- Ti₂MnS₄ (C2/m, No. 12): DFT-PBEsol (remark: without LO-TO splitting) highest phonon wavenumber at q = 0 (without LO–TO splitting) 387 1/cm
- Al₂PtSrSi (I4mm, No. 107): PET-OMAD-S (machine-learned potential) (remark: without LO-TO splitting) highest phonon wavenumber at q = 0 (without LO–TO splitting) 335 1/cm